{"formula": "ordered LiCl₀.₈Br₀.₂", "sg": "I4/mmm", "xc": "r2SCAN+rVV10", "conduction-band effective mass [m_0]": 0.45}
{"formula": "CsRbGe2Br6", "sg": "P4/mmm", "case": "on the lattice of CsRbSn2Br6", "xc": "vdW-DF-cx", "conduction-band effective mass [m_0]": 0.22}
{"formula": "SrSnTi₂O₆", "sg": "P4mm", "xc": "PW91", "remark": "doubtful", "conduction-band effective mass [m_0]": 0.73}
{"formula": "Sn₂CO₆", "sg": "C222", "xc": "mBJ", "conduction-band effective mass [m_0]": 0.52}